DFT results

zinc telluride (space group F-43m, No. 216), vacant Zn site (Va_{Zn}), lowest-energy configuration for each charge state by r2SCAN (remark: not checked against measurements) -> relaxation volume (charge -2, Fermi level at the valence band top) -17.2 Å³, relaxation volume (charge -2, Fermi level at the conduction band bottom) -49.5 Å³, slope of the formation energy with tensile biaxial strain in the (001) plane (charge -2, Fermi level at the valence band top) 49 meV/%, slope of the formation energy with tensile strain under uniaxial stress along [110] (charge -2, Fermi level at the valence band top) 24 meV/%
amorphous In-Ga-Zn oxide (In:Ga:Zn = 1:3:2), O atom (bonded to 1 In, 1 Ga and 2 Zn; 3.85 Å from the defect) at interstitial H (charge -1; as H on metal; nearest metals Ga at 1.8 Å, Zn at 1.8 Å, Zn at 2.8 Å, In at 2.9 Å and Ga at 3.1 Å) by HSE06 on r²SCAN geometries (remark: such values missed their lab check; a learned potential made the glass; usually not the lowest form at this charge) -> quadrupole coupling C_Q of ¹⁷O 3.77 MHz